At the PBEsol on r2SCAN geometries level, an extra Ni atom in amorphous GeSe (charge +2, Fermi level at mid-gap, mean over cells' lowest sites) (remark: not checked against measurements; a learned potential made the glass) shows a solution energy with bulk nickel as the reference state of -0.16 eV and a solution energy referenced to the isolated Ni atom of -5.62 eV.